Q: What does PET-MAD-S 1.6 (machine-learned potential) give for Ga₄AlP₂As₃ [#44] (+1.2% biaxial strain in the (010) plane)?
A: The average volume per atom is 22.2 A^3/atom.

Task: estimate the LDA result for Ru₃CoAl₄ [#139] (+1% biaxial strain in the (110) plane).
Answer: D(E) averaged from about 0.2 eV below to about 0.2 eV above EF 0.654 states/eV per atom, energy difference ΔE with respect to the unstrained lattice 2.994 meV/atom and mean in-plane stress σ∥ (positive = tensile) 3.539 GPa

Task: estimate the rVV10 result for Ga₇AlTe₈ [#156] (on the lattice of Ga7AlSe8).
Answer: elastic modulus C33 117.8 GPa, elastic modulus C44 24.05 GPa and Poisson's ratio (Voigt–Reuss–Hill average) 0.319

Q: What does HSE06 give for Na2Ta2Se3S [P3m1] (+1% biaxial strain in the (0001) plane)?
A: The average volume per atom is 19.6 A^3/atom.

Q: What does PET-OMat-S (machine-learned potential) give for Pb4CdS2Se3 [R3m]?
A: The elastic modulus C44 is 23.57 GPa, the Poisson's ratio (Voigt–Reuss–Hill average) is 0.347, the polycrystalline longitudinal elastic wave velocity vl is 3.095 km/s, the transverse sound velocity vt of the polycrystalline aggregate is 1.496 km/s and the ΘD (elastic) is 166.0 K.

Q: What does r2SCAN give for TaNbN₂ [#44] (+1.6% biaxial strain in the (001) plane)?
A: The average volume per atom is 11.1 A^3/atom.

Q: What does MACE-MPA-0 (machine-learned potential) give for Au₂SnSb₂ [#166] (+3% biaxial strain in the (0001) plane, other dimensions held)?
A: The energy difference ΔE with respect to the unstrained lattice is 16.04 meV/atom and the mean in-plane stress σ∥ (positive = tensile) is 3.192 GPa.

Q: What does PBEsol+D3 give for Li₂SnF₆ [#146] (on the lattice of Li2PbF6)?
A: The conduction-band effective mass is 0.87 m_e.

Task: estimate the LDA result for a sheet of WMoO₆ (+0.8% biaxial strain in its plane) (remark: doubtful).
Answer: electron affinity 6.89 eV

Q: What does PET-OMat-S (machine-learned potential) give for Mn₂Al₅Ga [#55] (remark: not the ground state)?
A: The lowest q = 0 optical phonon frequency ν_opt (minus sign if imaginary) is 87.55 1/cm.

Q: What does HSE06 give for CaCoNiSi₂ [#119]?
A: The theoretical E_gap is 0.00 eV.

Q: What does PBEsol give for TiNi₃ [#59]?
A: The R at 589 nm is 57.59 %, the index of refraction at 589 nm is 4.053, the Im(ñ) at 589 nm is 3.563, the index of refraction at 193 nm is 0.876 and the Im(ñ) at 193 nm is 1.804.

Task: estimate the SevenNet-0 (machine-learned potential) result for Ru₂Ir₃Co [#38] (+2% uniaxial strain along [100]).
Answer: average volume per atom 13.9 A^3/atom

Task: estimate the PBEsol result for BaS [#221] (at 1.5 GPa) (remark: doubtful).
Answer: harmonic mean of the directional hole effective masses 0.416 m_e

Q: What does vdW-DF-cx give for Cs₂HfClBr₅ [#107]?
A: The average volume per atom is 33.6 A^3/atom.

Task: estimate the LDA result for SrO [#194].
Answer: harmonic mean of the directional hole effective masses 0.756 m_e